[DFT-HSE06] D019 Ti3Sn [#194], arsenic at the tin position (As(Sn)), site fraction 1/6 (remark: doubtful: it includes the strain energy of another functional's geometry): energy of substitution = -0.53 eV
[r2SCAN+SOC] vanadium molybdenum antimonide V3Mo3Sb2 [#155] (remark: doubtful: it includes the strain energy of another functional's geometry): enthalpy of formation = -0.15 eV/atom
[DFT-PBEsol] Ti3GeO8 [#3], neutral antisite germanium on the titanium sublattice (Ge(Ti)) (site 1 of 3), 24-atom simulation cell, with respect to the elemental phases: ΔEf = 4.28 eV
[DFT-PBEsol] cerium platinum aluminum germanide CePtAl4Ge2 [#166], neutral aluminum-site vacancy (V(Al)) (4-fold site), 32-atom simulation cell, with respect to the elemental phases: ΔEf = 1.93 eV
[DFT-r2SCAN] RuCoNiCu2Al5 [#38]: density of states N(E) averaged over approximately EF ± 0.4 eV = 0.287 states/eV per atom, spin polarisation of the electronic states near the Fermi level = 2.95 %, Hill shear modulus = 90.19 GPa, polycrystalline Young's modulus (Hill) = 229.1 GPa, max. atomic spin moment ms = 0.814 μ_B, E_mix (ref. RuNi2Cu2Al5 and RuCo2Cu2Al5, both Amm2) = -3.745 meV/atom
[DFT (LDA)] titanium vanadium aluminum nitride Ti3VAl2N2 [#156], (11-20) surface, 4.4 Å thick film (remark: doubtful: it includes the strain energy of another functional's geometry): surface energy σ = 2.55 J/m^2
[TM] 6R-tantalum disulfide, iron at the tantalum position (Fe(Ta)) (site 1 of 2), site fraction 1/8: density of states N(E) averaged over approximately EF ± 0.4 eV = 0.427 states/eV per atom
[M06-2X] silver mercury indium telluride Ag3Hg2In3Te8 [#81], cadmium at the mercury position (Cd(Hg)) (site 1 of 2), site fraction 1/4: computed largest Eg near the Fermi energy = 3.099 eV, computed HOMO-LUMO energy gap ΔEHL = 3.099 eV
[DFT-PBEsol] TiSiC2 [R3m], (11-20) surface, 7.9 Å film (remark: doubtful: the cells may differ in a second way, such as a distortion that only some of them made, so their differences needn't come from the stated change): surface energy σ = 1.87 J/m^2
[DFT-PBEsol] silver(II) fluoride, thin (010)-oriented layer, ~11 Å thick, outermost F replaced by I: density of states N(E) averaged over approximately EF ± 0.2 eV = 0.632 states/eV per atom
[optB88-vdW] HfZrAsP [#186], niobium at the zirconium position (Nb(Zr)), site fraction 1/8: density of states N(E) averaged over approximately EF ± 0.4 eV = 0.282 states/eV per atom
[DFT (LDA)] Cd5S3SeTe(010) surface [#44], 6.4 Å thick film: electron affinity (EA) = 4.39 eV
[DFT-HSE06] HfZr5P6 [C2/m], Ti substituting for Zr (site 3 of 3), 1 in 15: density of states N(E) averaged over approximately EF ± 0.4 eV = 0.437 states/eV per atom
[DFT-HSE06] BaH2TeO2F4(100) surface [#31], 8.2 Å thick film: film thickness (nucleus to nucleus) = 7.725 Å, shortest interatomic distance d_min = 0.962 Å
[DFT-r2SCAN] Heusler MnIr2Ga, iron at the manganese position (Fe(Mn)), site fraction 1/8: unit-cell parameter a = 6.045 Å, average bond length at the dopant site (8 nearest neighbors) = 2.594 Å, ΔV_atom/V_atom = -0.032 %
[optPBE-vdW] intermetallic Pt4CuGa(100) surface [#12], 22.0 Å thick film (remark: doubtful: it includes the strain energy of another functional's geometry): surface energy σ = 1.69 J/m^2
[HSE12s] HfTa3V8 [P3m1], neutral Ta vacancy (next to 1 Hf, 3 Ta and 12 V), 36-atom cell: density of states N(E) averaged over approximately EF ± 0.4 eV = 0.871 states/eV per atom
[DFT-PBEsol] La2Pd6Sn [P-3m1], (10-11) surface, 15.4 Å film: density of states N(E) averaged over approximately EF ± 0.2 eV = 0.532 states/eV per atom
[DFT (LDA)] intermetallic V6Mo(100) surface [#12], 13.3 Å thick film (remark: doubtful: it includes the strain energy of another functional's geometry): surface energy σ = 3.19 J/m^2
[BEEF-vdW] lanthanum ruthenium cobalt boride LaRuCoB2 [#119], (100) surface, 7.5 Å thick film: vacuum work function = 4.22 eV
[r2SCAN+SOC] MoPt5 [P-62m], (10-10) surface, 12.4 Å film: vacuum work function = 5.30 eV
[BLYP] BaPdSbO6(11-20) surface [#149], 7.9 Å thick film: computed E_gap = 0.00 eV
[DFT-r2SCAN] copper oxide Cu4O3 [#141], molybdenum at the copper position (Mo(Cu)) (2-fold site), site fraction 1/16: density of states N(E) averaged over approximately EF ± 0.4 eV = 0.258 states/eV per atom
[DFT-HSE06] Mg2Sc2Au2AgZn [P-4m2], neutral Sc-on-Ag antisite, 32-atom cell, from the pure elements (remark: doubtful: it includes the strain energy of another functional's geometry): ΔEf = 0.92 eV
[WC] Ti5Zn2Al [I4/mmm], (100) surface, 9.9 Å film: vacuum work function = 3.30 eV
[r2SCAN+SOC] Zr3C2N(10-10) surface [#164], 8.5 Å thick film: density of states N(E) averaged over approximately EF ± 0.2 eV = 0.553 states/eV per atom
[DFT-PBEsol] Sn3PS4F3 [R3], neutral H interstitial, 33-atom cell, from the pure elements: ΔEf = 0.71 eV
[DFT-r2SCAN] yttrium aluminum nitride Y3AlN [#221], indium at the aluminum position (In(Al)), site fraction 1/8: unit-cell parameter a = 4.774 Å, average bond length at the dopant site (12 nearest neighbors) = 3.402 Å, ΔV_atom/V_atom = 0.317 %
[DFT-r2SCAN] intermetallic PtNi8(100) surface [#139], 7.5 Å thick film: surface energy σ = 2.33 J/m^2
[vdW-DF-cx] K10PdPtAg2O4 [#139] (remark: doubtful: it includes the strain energy of another functional's geometry): enthalpy of formation = -0.76 eV/atom
[WC] TiAu3Zn2 [P4/mmm], (110) surface, 4.3 Å film: net magnetic moment μ = 0.23 Bohr magnetons per atom
[BEEF-vdW] LaBiAl2O6 [Imm2], Si substituting for Bi, 1 in 4 (remark: doubtful: the result may have an error that comes from the set-up or the analysis): max. atomic spin moment ms = 0.281 μ_B